Calculated properties

With DFT-r2SCAN, we obtain for monoclinic LiNd6O13B3F2 (C2/c) a volume of 13 Å³ per atom.
With DFT-r2SCAN, we obtain for tetragonal PbSc (P4/mmm) a volume of 24 Å³ per atom.
Calculations on Re2C (P63/mmc) with rev-vdW-DF2 yield a volume of 12 Å³ per atom.
With r²SCAN+rVV10, we obtain for chalcopyrite cadmium tin diphosphide a volume of 25 Å³ per atom.
With DFT-r2SCAN, we obtain for trigonal Hf3C2N (P-3m1) a volume of 12 Å³ per atom.
With DFT-r2SCAN, we obtain for hexagonal CrTiB4 (P6/mmm) a volume of 8 Å³ per atom.
Calculations on Mg2Si2AsP3 (C2) with r²SCANh yield a volume of 21 Å³ per atom.
With r²SCAN+rVV10, we obtain for orthorhombic SnPtTe (Pca21) a volume of 23 Å³ per atom.